{"compound": "LiAlSiS4", "space_group": "No. 23", "method": "r²SCAN", "calculated band-gap energy [eV]": 3.8}